- Cs2GeCl4Br2 (space group I4/mmm), (101)-oriented surface, 11.9 Å film: DFT-PBEsol ionization potential (IP) 6.20 eV
- VPtSSe3 (space group Cm), sheet, 1 layer: HSE12s (remark: doubtful: this k-mesh is coarse for a metal) ionization potential (IP) 6.08 eV
- ordered Ga0.4Al0.6P (space group C2), (100)-oriented surface, 4.3 Å film: DFT (r2SCAN) ionization potential (IP) 5.84 eV
- cesium sodium titanium bromide Cs2NaTiBr6 (space group Fm-3m), (110)-oriented surface, 15.4 Å film: DFT (r2SCAN) ionization potential (IP) 4.80 eV
- MgAl2Se4, In substituting for Al in a sheet, 1 in 8: hybrid DFT (HSE06) ionization potential (IP) 5.57 eV
- orthorhombic bismuth fluoride, (100)-oriented surface, 9.8 Å film: r2SCAN+D4 ionization potential (IP) 7.67 eV
- InPbClI2 (space group Cmcm), sheet, 3 layers: r2SCAN+rVV10 ionization potential (IP) 5.58 eV
- BeTlSbCl6 (space group P3), two-dimensional structure, 1 layer: HSE12s (remark: doubtful) ionization potential (IP) 5.57 eV
- ordered Hg0.4Zn0.6Se (space group Imm2), (100)-oriented surface, 8.2 Å film: hybrid DFT (HSE06) ionization potential (IP) 6.13 eV
- cadmium manganese bromide CdMn2Br6 (space group P-31m), two-dimensional structure, 1 layer: HISS ionization potential (IP) 7.92 eV
- strontium copper selenide SrCu2Se2 (space group P-3m1), (11-20)-oriented surface, 8.2 Å film: TASK ionization potential (IP) 3.40 eV
- ScSbSe3, two-dimensional structure: DFT (r2SCAN) ionization potential (IP) 5.58 eV
- InI2 (indium(II) iodide) (space group Pnna), (001)-oriented surface, 11.0 Å film: hybrid DFT (HSE06) ionization potential (IP) 6.67 eV
- strontium silver bismuth selenide SrAgBiSe3 (space group P21/m), (010)-oriented surface, 4.2 Å film: hybrid DFT (HSE06) ionization potential (IP) 5.64 eV
- Ca3STe2 (space group P-3m1), (11-20) surface, 8.6 Å film: DFT (r2SCAN) ionization potential (IP) 4.66 eV
- Pt3S2Se4, two-dimensional structure: DFT-PBEsol ionization potential (IP) 5.78 eV
- TiS2I2 (space group P-1), two-dimensional structure, 1 layer: DFT (r2SCAN) ionization potential (IP) 6.07 eV
- In2Al2NP3 (space group P3m1), (11-20)-oriented surface, 3.8 Å film: mTASK ionization potential (IP) 5.72 eV
- RbMgSbBr6 (space group P312), (11-20) surface, 3.5 Å film: hybrid DFT (HSE06) (remark: doubtful: the cell's symmetry or starting geometry may have kept it from a lower structure) ionization potential (IP) 6.87 eV
- ordered In0.2Ga0.8Sb (space group I-4), (100)-oriented surface, 9.8 Å film: hybrid DFT (HSE06) ionization potential (IP) 4.99 eV
- Al2SiTe (space group I-42d), (110) surface, 6.3 Å film: HISS ionization potential (IP) 5.56 eV
- silver tin telluride Ag2SnTe3 (space group Cmc21), (100)-oriented surface, 13.5 Å film: DFT-PBEsol ionization potential (IP) 4.71 eV
- In2S2Se (space group R-3m), sheet, 1 layer: HSE06+D3 ionization potential (IP) 7.07 eV
- TlOCl (thallium oxychloride) (space group Pmmn), two-dimensional structure, 1 layer: vdW-DF3-opt2 ionization potential (IP) 7.63 eV
- RaAs2O6 (space group P-31m), (11-20)-oriented surface, 9.9 Å film: hybrid DFT (HSE06) ionization potential (IP) 7.88 eV
- Rb2MgClBr3 (space group Immm), (100) surface, 7.5 Å film: DFT (r2SCAN) ionization potential (IP) 5.71 eV
- Rb2CdF4 (space group I4/mmm), (001) surface, 6.9 Å film: sX-LDA ionization potential (IP) 7.63 eV
- Y2CN2O2 (space group P-3m1), (11-20)-oriented surface, 3.7 Å film: r2SCAN+rVV10 ionization potential (IP) 5.40 eV
- ordered In0.5Ga0.5S (space group P21/m), (010)-oriented surface, 7.3 Å film: DFT-PBEsol ionization potential (IP) 5.16 eV
- Mg2Zn3Te5 (space group I-4m2), (100) surface, 6.6 Å film: hybrid DFT (HSE06) ionization potential (IP) 5.77 eV
- ordered Mg0.5Zn0.5Sn3O4, two-dimensional structure: HSEsol (remark: doubtful) ionization potential (IP) 3.79 eV
- MnS2O6F2 (manganese(II) fluorosulfate) (space group P-3), two-dimensional structure, 1 layer: HISS ionization potential (IP) 8.69 eV